Computed values

| Crystal | Space group | Case | Functional | Remark | Result |
|---|---|---|---|---|---|
| In3AsS3 | No. 8 | +3% uniaxial strain along [001] | GGA-PBEsol | - | volume 28.0 Å³ per atom |
| CaZrBi2 | C2/m | - | r2SCAN+SOC | - | density of states within about 0.4 eV of the Fermi level 0.324 states/eV per atom |
| AuAg2Zn | I4/mmm | - | rev-vdW-DF2 | - | density of states within about 0.2 eV of the Fermi level 0.274 states/eV per atom; mean Fermi velocity 12.84 10⁵ m/s |
| Sr5ZnO6 | C2/m | - | rigid-ion Morse (force field) | - | lowest optical phonon at the zone centre (negative if imaginary) -103.0 cm⁻¹ |
| ordered Si0.5Sn0.5 | No. 187 | +1% biaxial strain in the (0001) plane | GFN1-xTB (tight binding) | - | energy relative to the unstrained cell 1.245 meV/atom; mean in-plane stress, positive in tension 0.841 GPa |
| Nb2PbO6 | No. 12 | -3% biaxial strain in the (001) plane | r2SCAN+rVV10 | - | energy relative to the unstrained cell 15.83 meV/atom; mean in-plane stress, positive in tension -5.707 GPa |
| PdRb2F6 | No. 164 | at 5 GPa | AM05 | - | calculated smallest direct gap 2.169 eV |
| Sr2TiAlO6 | Fm-3m | - | r2SCAN meta-GGA | - | volume 11.5 Å³ per atom |
| Ag2PtPd3S6 | No. 164 | - | HSE06 hybrid DFT | - | formation energy -0.39 eV per atom |
| PbMo3 | No. 223 | on the lattice of Mo3Sn | WC | - | density of states within about 0.2 eV of the Fermi level 0.625 states/eV per atom |
| AlB2P2As | No. 119 | +1% biaxial strain in the (001) plane | PBEsol on HSE06 bands+SOC | doubtful | electron mobility at 300 K (mean over directions) 459.4 cm²/(V s); electron mobility at 300 K (in the strained plane, on average) 674.0 cm²/(V s); hole mobility at 300 K (mean over directions) 990.3 cm²/(V s); hole mobility at 300 K (in the strained plane, on average) 1014 cm²/(V s); hole mobility at 300 K (normal to the strained plane) 943.4 cm²/(V s) |
| PbSnGe2 | No. 156 | - | PET-OMat-S (machine-learned potential) | - | formation energy 0.15 eV per atom |
| BiCsSeS | No. 8 | - | WC | - | calculated band gap 1.01 eV |
| ZnAgRhY | No. 216 | - | HSE06 hybrid DFT | without LO-TO splitting | highest zone-center phonon frequency 181 cm⁻¹ |
| Zr2Se | No. 194 | +1.5% biaxial strain in the (11-20) plane | r2SCAN meta-GGA | - | density of states within about 0.2 eV of the Fermi level 0.512 states/eV per atom; energy relative to the unstrained cell 6.490 meV/atom; mean in-plane stress, positive in tension 3.043 GPa |
| Zn2Ag2LaBa | No. 164 | - | GGA-PBEsol | - | formation energy -0.27 eV per atom |
| PtN2O2 | No. 166 | at 2 GPa | rVV10 | - | volume 13.0 Å³ per atom |
| In3Ga2AlSb6 | P3m1 | - | PET-MAD-S 1.6 (machine-learned potential) | without LO-TO splitting | highest zone-center phonon frequency 313 cm⁻¹ |
| ordered In0.6Al0.4P0.4Sb0.6 | No. 160 | - | GGA-PBEsol | - | elastic constant C44 21.50 GPa; Poisson's ratio (Hill average) 0.301; Vickers hardness (empirical estimate) 3.560 GPa; longitudinal speed of sound in a polycrystal 4.149 km/s; transverse speed of sound in a polycrystal 2.213 km/s; elastic Debye temperature 241.0 K |
| Ca2N2F | No. 15 | -2% biaxial strain in the (001) plane | PET-OMat-S (machine-learned potential) | - | energy relative to the unstrained cell 4.219 meV/atom; mean in-plane stress, positive in tension -2.299 GPa |
| SnIn2ZnSb4 | No. 121 | - | HISS+SOC | - | calculated smallest direct gap 0.332 eV |
| ordered Ga0.4Al0.6As | No. 160 | - | PET-OMat-S+D3(BJ) (machine-learned potential) | - | lowest optical phonon at the zone centre (negative if imaginary) 46.23 cm⁻¹; mean lattice thermal conductivity at 300 K 33.51 W/(m K); lattice thermal conductivity across the c axis at 300 K 38.12 W/(m K); mean lattice thermal conductivity at 300 K with a single isotope of each element 33.81 W/(m K) |
| Mn3ZnTe4 | No. 160 | - | HSE06 hybrid DFT | not the ground state | formation energy -0.68 eV per atom |
| SrBa2O3 | No. 164 | - | GGA-PBEsol | - | volume 19.4 Å³ per atom |